Simulation summary

According to HSE06, an N vacancy near the interface of Si2N2O on Si(001) (0.4 Å into the amorphous Si2N2O from interface 1, at a site bonded to 3 Si) (remark: one site in one model; a metastable level; this method missed its lab check) has a vertical level above valence band of Si (charge -1 to 0) of 0.28 eV, a relaxation energy after the vertical transition (charge -1 to 0) of 0.71 eV and a mass-weighted displacement ΔQ between the charge states (0/-1) of 1.8 amu^½ Å.